At the DFT-LDA level, platinous oxide [P6₃mc, no. 186] (remark: doubtful: it includes the strain energy of another functional's geometry) shows a ΔE relative to P42/m of 371.4 meV atom⁻¹.